1. a regular Si-Si bond with added 2 Cl near the interface of SiO2 on Si(001) (model 2), 1.9 Å into the Si from interface 1: r2SCAN meta-GGA (remark: one site in one model; its depth differs with its charge; not checked against measurements) binding energy (positive if bound) relative to 2 free Cl atoms (charge 0 before and after) 4.44 eV, binding energy (positive if bound) relative to 2 free Cl atoms (Fermi level at the VBM of Si) 4.44 eV, binding energy (positive if bound) relative to 2 free Cl atoms (Fermi level at mid-gap of Si) 4.44 eV, binding energy (positive if bound) relative to 2 free Cl atoms (Fermi level at the CBM of Si) 4.44 eV